Formula	Symmetry	Case	Functional	Remark	Surface energy σ [J m⁻²]
LiBa2CuP2(11-20) surface	#187	thickness t = 4.3 Å	HISS	doubtful: it includes the strain energy of another functional's geometry	0.57
CoNi3Cu2(11-20) surface	#156	thickness t = 6.2 Å	r2SCAN+rVV10	doubtful: it includes the strain energy of another functional's geometry	2.59
BaVSn2F8	P-1	(010) surface, 5.5 Å film	PBEsol	-	0.19
Y3PdZn3Si2(10-10) surface	#189	thickness t = 5.9 Å	HSE06	doubtful: it includes the strain energy of another functional's geometry	1.53
PbO2(001) surface	#62	thickness t = 14.1 Å	r2SCAN	doubtful: the cells may differ in a second way, such as a distortion that only some of them made, so their differences needn't come from the stated change	1.09
PtAuAgZn(110) surface	#99	thickness t = 6.1 Å	PBEsol	-	1.45
TiTa5W6(001) surface	#71	thickness t = 20.3 Å	vdW-DF2	doubtful: it includes the strain energy of another functional's geometry	2.39
BaSrPt(110) surface	#216	thickness t = 10.5 Å	SevenNet-l3i5+D3(BJ) (machine-learned potential)	-	0.42
GdCuOSe	P4/nmm	(100) surface, 3.9 Å film	HISS	doubtful: it includes the strain energy of another functional's geometry	0.75
MnGa2O4(110) surface	#12	thickness t = 5.7 Å	PBEsol	not the ground state	0.84
PtBi2(100) surface	#58	thickness t = 11.2 Å	HISS+SOC	doubtful: it includes the strain energy of another functional's geometry	1.00
MgTi2C(11-20) surface	#166	thickness t = 7.7 Å	r2SCAN	-	2.25
K2CdCl4(100) surface	#12	thickness t = 5.7 Å	r2SCAN+D3(BJ)	-	0.33
SrGeN2(001) surface	#14	thickness t = 13.1 Å	HSE06	-	1.24
Hf2RuZn(110) surface	#123	thickness t = 11.4 Å	PBEsol	-	1.96
InAl4PSb4	I-4	(100) surface, 14.4 Å film	WC	doubtful: it includes the strain energy of another functional's geometry	0.94
Sc2ZrN2	R-3m	(11-20) surface, 9.6 Å film	r2SCAN+SOC	doubtful: it includes the strain energy of another functional's geometry	2.16
WSb2S	C2/m	(110) surface, 9.4 Å film	N12	doubtful: it includes the strain energy of another functional's geometry	0.90
ZrRuFeSn(110) surface	#216	thickness t = 4.4 Å	MACE-MPA-0 (machine-learned potential)	-	1.52
PbSe(10-10) surface	#194	thickness t = 3.6 Å	r2SCAN	-	0.48
Ti4N3(100) surface	#139	thickness t = 8.4 Å	PET-MAD-S 1.6 (machine-learned potential)	-	1.87
HfV3C4(11-20) surface	#166	thickness t = 6.0 Å	MACE-MPA-0 (machine-learned potential)	-	2.36
Y3Sb2Te(10-10) surface	#164	thickness t = 11.2 Å	HSE06	doubtful: it includes the strain energy of another functional's geometry	1.43
perovskite CaSnO3(100) surface	-	thickness t = 5.7 Å	PET-OMat-S (machine-learned potential)	-	1.02
In2GaAlTe4(100) surface	#5	thickness t = 7.0 Å	PET-OMat-S (machine-learned potential)	-	0.24
ordered HgSe0.5Te0.5(100) surface	#31	thickness t = 9.0 Å	PET-OMAD-S+D3(BJ) (machine-learned potential)	-	0.37
TiTaNbMo6(010) surface	#42	thickness t = 13.3 Å	HSE06	doubtful: it includes the strain energy of another functional's geometry	3.17
Sc4ZrZn(110) surface	#123	thickness t = 6.8 Å	PBEsol	-	1.35
Pb2SnS3(001) surface	#71	thickness t = 12.4 Å	r2SCAN	-	0.25
MnNi2(001) surface	#141	thickness t = 5.4 Å	PBEsol+SOC	-	2.44
MgIr2Sn2(11-20) surface	#164	thickness t = 8.9 Å	vdW-DF-cx	doubtful: it includes the strain energy of another functional's geometry	1.33
ZrTiAg	P4/nmm	(101) surface, 9.7 Å film	LDA	doubtful: it includes the strain energy of another functional's geometry	2.02